Computed values

Compound  Space group  System  Method  Remark  Result
Ga6N2P2SbAs  P1  -  DFT-r2SCAN  -  density of states N(E) averaged over approximately EF ± 0.4 eV 0.042 states/eV per atom
HfCo2Si2  Fmmm  -  r2SCAN+rVV10  -  density of states N(E) averaged over approximately EF ± 0.4 eV 0.469 states/eV per atom
Ga4Co2Fe  I4/mmm  -  HISS  doubtful: the cell isn't fully relaxed  density of states N(E) averaged over approximately EF ± 0.4 eV 0.240 states/eV per atom; spin polarisation of the electronic states near the Fermi level -30.06 %; maximum local spin moment 2.670 μB
AlB2-type YB2  -  -  vdW-DF2  -  density of states N(E) averaged over approximately EF ± 0.4 eV 0.331 states/eV per atom
TiHf3Se5Te3  P3m1  -  DFT-HSE06  -  density of states N(E) averaged over approximately EF ± 0.4 eV 0.188 states/eV per atom
Ta4Nb2MoW5  I4mm  -  DFT-PBEsol  -  density of states N(E) averaged over approximately EF ± 0.4 eV 0.718 states/eV per atom; Voigt–Reuss–Hill shear modulus 84.67 GPa; modulus of elasticity (Hill average) 228.8 GPa; Γ-point frequency of the computational cell's topmost phonon branch 248.0 cm^-1; formation energy referenced to the P4/mmm phases of Ta2NbMo3 and Ta2NbW3 0.261 meV/atom; VRH Poisson's ratio 0.351
Ag2RuSc3  P4/mmm  -  DFT (LDA)  -  density of states N(E) averaged over approximately EF ± 0.4 eV 0.753 states/eV per atom
Co2LuLaSi2  Imma  +2.4% uniaxial strain along [100]  rVV10  -  density of states N(E) averaged over approximately EF ± 0.4 eV 0.700 states/eV per atom
Nb3Ta2HfC6  P4mm  -  HSE03+SOC  -  density of states N(E) averaged over approximately EF ± 0.4 eV 0.292 states/eV per atom
Al6RhNi3  Amm2  -  DFT (LDA)  -  density of states N(E) averaged over approximately EF ± 0.4 eV 0.350 states/eV per atom
Al2Ga4Sb5As  C222  -  DFT-PBEsol  -  density of states N(E) averaged over approximately EF ± 0.4 eV 0.389 states/eV per atom; Γ-point frequency of the computational cell's topmost phonon branch 266.2 cm^-1
TaSi2  Fddd  -  SCAN+rVV10  -  density of states N(E) averaged over approximately EF ± 0.4 eV 0.261 states/eV per atom
BiSn6Au3Sb2  C2/m  -  HISS  -  density of states N(E) averaged over approximately EF ± 0.4 eV 0.375 states/eV per atom
NiV3  Pm-3n  -  DFT (LDA)  -  density of states N(E) averaged over approximately EF ± 0.4 eV 1.331 states/eV per atom
B7N6Sb  R3m  -  AM05  -  density of states N(E) averaged over approximately EF ± 0.4 eV 0.062 states/eV per atom
InAgTi3Zr3  R3  -  DFT-HSE06  -  density of states N(E) averaged over approximately EF ± 0.4 eV 0.689 states/eV per atom; Voigt–Reuss–Hill shear modulus 61.07 GPa; modulus of elasticity (Hill average) 154.2 GPa; Γ-point frequency of the computational cell's topmost phonon branch 301.5 cm^-1; formation energy referenced to the Pm-3 phases of Zr6AgIn and Ti6AgIn 33.09 meV/atom; VRH Poisson's ratio 0.262